DFT results

InGa4N5 [R3m, #160], +3% shear strain between [11-20] and [1-100]; PBE; avg. NN distance rNN 1.976 angstrom; smallest first-neighbour distance of gallium 1.939 angstrom; first-shell Ga bond distance (max.) 2.015 angstrom
Mn3GaN [Pm-3m, #221], +1.6% biaxial strain in the (001) plane; r²SCAN; electronic density of states near the Fermi level (within about 0.2 eV) 0.624 states/eV per atom; spin polarization near EF -38.15 %; maximum atom-resolved spin moment 2.963 μB; vs measured: unstrained Mn3GaN (cubic, Pm-3m): ordered moment 2.34 μB (for Mn, 4.2 K)
Sr2LaNbO6 [P4/mmm, #123]; PBE; ΔHf -2.69 eV/atom
GeSSe, two-dimensional crystal, on the lattice of SnSSe; PBEsol (remark: doubtful); VBM depth below vacuum 6.31 eV